With r2SCAN+SOC, we obtain for the Ti<sub>2</sub>W(010) surface (P2<sub>1</sub>/m) (d<sub>slab</sub> = 8.9 Å) a work function of 4.37 eV.
With AM05, we obtain for a neutral Ga monovacancy (VGa) (site 4 of 6) in Ga<sub>6</sub>PSb<sub>5</sub> (P3m1) (36-atom cell, μ<sub>i</sub> = μ<sub>i</sub>(pure element)) (remark: doubtful: it includes the strain energy of another functional's geometry) a formation energy of 1.78 eV.